DFT results

B2NP [Pmc2_1] was studied in r²SCAN, where its hole effective mass mh* harmonically averaged over directions equals 0.301 m₀. The (110) surface of Ru4PdSi5 [P4/mmm] (6.2 Å film) was studied in r2SCAN+SOC, where its electron work function equals 4.9 eV. Pb_In in Ga9In2Mg [P4/mmm] (1 in 8) was studied in GGA-PBEsol, where its cell parameter a equals 4.081 angstrom, its cell length c equals 13.94 angstrom, its average distance from the dopant site to its 12 nearest neighbors equals 3.154 angstrom and its atomic volume change ΔΩ/Ω0 equals 1.190 %. Cl6InTiTl2 [R-3] was studied in MACE-MPA-0 (machine-learned potential), where its volume equals 31 Å³/atom. Within vdW-DF3-opt1, the (010) surface plane of Ir5Ti6 [Cmmm] (19.0 Å film) is found to have a theoretical energy band gap of 0.0 eV. Within MS-PBEl, a sheet of InBiS [C2/m] (3 layers) is found to have an IP of 4.7 eV. A nanosheet of S2Sb2Se was studied in r2SCAN+D4, where its electron affinity (EA) equals 4.2 eV. Within r²SCAN, neutral V_Ni (site 2 of 4) in Ir3Ni7 [C2/m] (30-atom cell) is found to have a mean outward relaxation of the nearest neighbours around the defect of -0.029 angstrom and a maximum displacement of a host atom from its unrelaxed position of 0.048 angstrom. Within r²SCAN, neutral V_Ge in GeHf2Sb [R3m] (28-atom cell, from the pure elements) is found to have an E_f of 3.0 eV. Within DFT-LDA, neutral V_Co (site 2 of 3) in Co9MoTi2 [R3m] (36-atom cell, from the pure elements) (remark: doubtful: it includes the strain energy of another functional's geometry) is found to have an E_f of 2.7 eV. Neutral v_Ga (site 1 of 2) in Ga3SnV12 [Pmmm] (32-atom cell) was studied in HSE, where its density of electronic states g(E) within roughly 0.4 eV on either side of the Fermi level equals 0.855 states/eV per atom. Co2Ti3W [P4/mmm] was studied in r²SCAN, where its ΔEf equals -0.2 eV atom⁻¹.